| Compound | Space group | System | Theory | Remark | Result |
|---|---|---|---|---|---|
| Co2GaAl(1 1 0) | P4/mmm | slab thickness = 8.0 Å | revPBE | - | density of states within about 0.2 eV of the Fermi level 0.711 states/eV per atom |
| SrGaAl(11-20) | P-6m2 | slab thickness = 10.9 Å | DFT (LDA) | - | density of states within about 0.2 eV of the Fermi level 0.869 states/eV per atom |
| Ca2N | R-3m | - | DFT-PBEsol | - | density of states within about 0.2 eV of the Fermi level 0.302 states/eV per atom; mean Fermi velocity 4.569 10⁵ m/s |
| MnP-type NiSi(1 0 0) | - | slab thickness = 5.0 Å | DFT-PBEsol | - | density of states within about 0.2 eV of the Fermi level 0.719 states/eV per atom |
| tetragonal WSi2(0 0 1) | - | slab thickness = 11.8 Å | DFT-PBE | - | density of states within about 0.2 eV of the Fermi level 0.521 states/eV per atom |
| NiAs-type CrSb | P63/mmc | (10-10) surface, 6.7 Å film | DFT (LDA) | doubtful | density of states within about 0.2 eV of the Fermi level 0.876 states/eV per atom |
| Ti3Nb2N5(0 0 1) | Immm | slab thickness = 22.8 Å | DFT-PBE | - | density of states within about 0.2 eV of the Fermi level 0.462 states/eV per atom |
| ThRh2(10-10) | P6_3/mmc | slab thickness = 16.2 Å | DFT-PBEsol | - | density of states within about 0.2 eV of the Fermi level 0.570 states/eV per atom |
| L12 TaIr3(1 1 1) | - | slab thickness = 9.1 Å | DFT (r2SCAN) | - | density of states within about 0.2 eV of the Fermi level 0.778 states/eV per atom |
| C54-TiSi2(0 1 0) | - | slab thickness = 8.3 Å | DFT-PBE | - | density of states within about 0.2 eV of the Fermi level 0.554 states/eV per atom |
| orthorhombic PdSi | - | - | DFT-PBEsol | - | density of states within about 0.2 eV of the Fermi level 0.253 states/eV per atom |
| Co2NiSi6(11-20) | P-3m1 | slab thickness = 3.8 Å | DFT (r2SCAN) | - | density of states within about 0.2 eV of the Fermi level 0.476 states/eV per atom |
| rocksalt CrN(1 1 0) | - | slab thickness = 8.6 Å | DFT-PBEsol | not the ground state; doubtful: the cells may be in different spin or electronic states, so their differences needn't come from the stated change | density of states within about 0.2 eV of the Fermi level 0.901 states/eV per atom; spin polarisation near the Fermi level 9.90 %; largest spin moment on one atom 1.679 μB |
| CoNiGeSi(1 0 0) | P2_1 | slab thickness = 4.5 Å | DFT-PBEsol | - | density of states within about 0.2 eV of the Fermi level 0.721 states/eV per atom |
| Hf2TaC3 | I4/mmm | - | DFT-PBE | - | density of states within about 0.2 eV of the Fermi level 0.219 states/eV per atom |
| TaNbC2 | P-6m2 | - | PBEsol+SOC | - | density of states within about 0.2 eV of the Fermi level 0.435 states/eV per atom; mean Fermi velocity 6.039 10⁵ m/s |
| CaV2As2(11-20) | P-3m1 | slab thickness = 7.9 Å | DFT-PBEsol | - | density of states within about 0.2 eV of the Fermi level 0.753 states/eV per atom |
| PtNiSi2(1 1 0) | P4mm | slab thickness = 4.6 Å | DFT (LDA) | doubtful: the cells may differ in a second way, such as a distortion that only some of them made, so their differences needn't come from the stated change | density of states within about 0.2 eV of the Fermi level 0.236 states/eV per atom |
| AlCu(11-20) | R-3m | slab thickness = 9.6 Å | DFT (LDA) | - | density of states within about 0.2 eV of the Fermi level 0.383 states/eV per atom |
| CuSnO2 | P4mm | - | PBE+U | - | density of states within about 0.2 eV of the Fermi level 0.460 states/eV per atom; mean Fermi velocity 3.239 10⁵ m/s |
| delta′-LiAl3 | Pm-3m | (111) surface, 6.9 Å film | DFT-PBEsol | doubtful | density of states within about 0.2 eV of the Fermi level 0.550 states/eV per atom |
| W3Mo2 | Fmmm | (010) surface, 8.9 Å film | DFT-PBEsol | doubtful | density of states within about 0.2 eV of the Fermi level 0.824 states/eV per atom |
| Rb2SbCl6 | Fm-3m | - | r2SCAN+rVV10 | - | density of states within about 0.2 eV of the Fermi level 0.356 states/eV per atom |
| TaRe2 | I4/mmm | (110) surface, 11.1 Å film | DFT-PBE | - | density of states within about 0.2 eV of the Fermi level 0.890 states/eV per atom |
| SbNbSe4 | P2/m | sheet, 1 layer | optB88-vdW | - | density of states within about 0.2 eV of the Fermi level 0.199 states/eV per atom |
| TaW(0 1 0) | Cmmm | slab thickness = 13.7 Å | DFT-PBE | - | density of states within about 0.2 eV of the Fermi level 0.827 states/eV per atom |
| TiSi(0 1 0) | Cmmm | slab thickness = 12.6 Å | DFT-PBEsol | - | density of states within about 0.2 eV of the Fermi level 0.682 states/eV per atom |
| Hf4C3N(11-20) | R-3m | slab thickness = 8.2 Å | DFT (LDA) | - | density of states within about 0.2 eV of the Fermi level 0.291 states/eV per atom |
| HfTiSi4(0 1 0) | Amm2 | slab thickness = 3.6 Å | DFT-PBEsol | - | density of states within about 0.2 eV of the Fermi level 1.168 states/eV per atom |
| HfVN2(11-20) | P-6m2 | slab thickness = 5.9 Å | DFT-PBE | - | density of states within about 0.2 eV of the Fermi level 0.691 states/eV per atom |
| ZrTiSe4 | P2/m | - | revPBE | - | density of states within about 0.2 eV of the Fermi level 0.214 states/eV per atom |
| GaSn | - | thin (100)-oriented layer, around 11 angstroms thick, outermost tin swapped out for germanium | DFT-PBE | - | density of states within about 0.2 eV of the Fermi level 0.488 states/eV per atom |